DFT results

Compound  Space group  System  Functional  Result
antifluorite Mg$_2$Si  -  +1% (111) biaxial strain  LAK  strain-induced change in total energy 1.923 meV per atom; mean biaxial stress (tension positive) 1.449 GPa
B1 ZnO  -  under uniaxial strain of -1% in the [111] direction  r2SCAN+D4  strain-induced change in total energy 0.743 meV per atom; σ$_{uniaxial}$ (tensile > 0) -2.456 GPa
Sr2PtPd3  R-3m  +1.6% biaxial strain in the (10-10) plane, other dimensions held  PET-MAD-S 1.6 (machine-learned potential)  strain-induced change in total energy 6.414 meV per atom; mean biaxial stress (tension positive) 3.108 GPa
Ge2 Si1  No. 141  +1% (110) biaxial strain  GFN1-xTB (tight binding)  strain-induced change in total energy 1.591 meV per atom; mean biaxial stress (tension positive) 1.061 GPa